{"formula": "Sc substituting for one Al atom at a depth of 5.3 Å in Al-terminated Al3Ta(110)", "xc": "rev-vdW-DF2", "vertical position of Sc above the clean surface's outermost atoms [Å]": -5.28, "off-centre displacement of the scandium atom [Å]": 0.06, "r(Sc–nearest Al) [Å]": 2.76, "r(Sc–nearest Ta) [Å]": 2.89, "QTAIM charge of Sc [e]": 1.18, "maximum host-atom displacement Δr_max [Å]": 0.12}